First-principles data

* amorphous SiOₓ (x = 1.75) containing one interstitial Rh atom, in charge state 0, mean value across supercells: DD-PBE0 on r2SCAN geometries (remark: not checked against measurements; the glass is a bond-switching model) barrier for 10 Å migration out of its deepest site 1.62 eV
* interstitial Rh in amorphous GeSe, in charge state 0, mean value across supercells: r2SCAN+rVV10 on r2SCAN geometries (remark: not checked against measurements; a learned potential made the glass; charge or spin leaves the guest in some cells) barrier for 10 Å migration out of its deepest site 1.98 eV
* zinc interstitial in amorphous hydrogenated silicon, 10 at.% hydrogen, in charge state 0, mean value across supercells: DD-PBE0 on r2SCAN geometries (remark: not checked against measurements; a learned potential made the glass; a saddle is unconfirmed; a lower path may be missing; may be too low, as a lower state was found) barrier for 10 Å migration out of its deepest site 1.84 eV